PBEsol run on CrAlF6 (Fm-3m) finished: electron effective mass = 1.39 electron masses
r2SCAN run on ScAgSe2 (C2/m) finished: electron effective mass = 0.84 electron masses
r2SCAN run on KNaZn3O4 (Cm), +1.5% biaxial strain in the (001) plane finished: electron effective mass = 0.29 electron masses
PBEsol run on Cs3KAg2As2 (Pm) (remark: doubtful) finished: electron effective mass = 0.40 electron masses
PBEsol run on Li4CuBr5 (R3m), [11-20] axis strained uniaxially by +2% finished: electron effective mass = 0.33 electron masses
rVV10 run on C22F14 (P21/c) finished: electron effective mass = 2.28 electron masses
r2SCAN+rVV10 run on C16H12N2O8PtS4 (P-1), at a pressure of 4 GPa finished: electron effective mass = 1.05 electron masses
r2SCAN+D4 run on C3H3IN2O3 (P21/m) (remark: doubtful) finished: electron effective mass = 6.83 electron masses
PBEsol run on 4H-GeC, [0001] axis strained uniaxially by -4.5% finished: electron effective mass = 0.34 electron masses
HLE16 run on ordered Cd0.5Hg0.5S (P21/m) finished: electron effective mass = 0.28 electron masses
r2SCAN+D3(BJ) run on Ne (Im-3m), +3% biaxial strain in (001), no Poisson relaxation finished: electron effective mass = 0.77 electron masses; vs measured: unstrained Ne (solid, Fm-3m): electron mass 0.5 m_e (from Wannier series of Xe impurity, impurity exciton spectra)
HSE06+D3 run on C12H12N2S2 (P-1), at a pressure of 3 GPa finished: electron effective mass = 0.97 electron masses
r2SCAN+D3(BJ) run on LiO2Br (Cmcm) finished: electron effective mass = 0.87 electron masses
PBEsol run on alpha-UCdO4, +4.5% biaxial strain in (0001), no Poisson relaxation finished: electron effective mass = 4.16 electron masses
HLE16 run on BaSr3Pb4Bi4S2 (Amm2) finished: electron effective mass = 0.19 electron masses
r2SCAN run on Cu2SiSe3 (Cc), under biaxial strain of -2.4% in the (010) plane finished: electron effective mass = 0.13 electron masses
LDA run on HfZr3SnO10 (R3m) finished: electron effective mass = 1.77 electron masses
TASK run on Rb2CuAuI6 (I4/mmm) finished: electron effective mass = 0.45 electron masses
PBEsol run on Pb5SSe2Te2 (R-3m), R-3m order with 43% unlike pairs (remark: doubtful) finished: electron effective mass = 0.12 electron masses
r2SCAN+D3(BJ) run on C4H4N2O3 (P-1) finished: electron effective mass = 2.40 electron masses
r2SCAN run on SnGe5SeTe5 (Cm), [001] axis strained uniaxially by +1.5% finished: electron effective mass = 0.21 electron masses
MS1 run on AgCuAl2S4 (I-42m) finished: electron effective mass = 0.25 electron masses
r2SCAN+rVV10 run on GaS (R-3m), +2% biaxial strain in the (10-10) plane, other dimensions held finished: electron effective mass = 0.23 electron masses
r2SCAN run on MgCd3S2TeSe (Pm), on the lattice of MgZn3S2TeSe finished: electron effective mass = 0.18 electron masses